Computed values

largely disordered AuTi on amorphous ZrO2 with 2 O/nm² between them
functional: r²SCAN with HSE06 band edges
remark: a learned potential made the glass; doubtful
p-SBH: 3.998 eV

Cd on an amorphous HfO2 substrate
functional: r²SCAN with HSE06 band edges
remark: a learned potential made the glass; doubtful
p-SBH: 4.003 eV